DFT results

Task: estimate the transition-state theory on HSE06-D3(BJ)//r2SCAN+rVV10 result for the reaction MoOCl4 → MoOCl3* + Cl* on dried a-SiO<sub>2</sub> substrate with strained Si exposed at the surface and free OH at 1.4 groups/nm² (A = 1.45 nm², P = 10 Pa) (remark: r2SCAN+rVV10 missed its lab check on sticking probabilities; a higher saddle may lie on the way; an upper limit; no saddle was found; one patch of a glass that a learned potential made; the slab has a lower form).
Answer: log10 of the net rate per site in s⁻¹ at 150 °C, for this reaction in the absence of competing ones 4.2, log10 of the net rate per site in s⁻¹ at 250 °C, for this reaction in the absence of competing ones 4.2, log10 of the net rate per site in s⁻¹ at 350 °C, for this reaction in the absence of competing ones 4.1 and log10 of the net rate per site in s⁻¹ at 450 °C, for this reaction in the absence of competing ones 4.1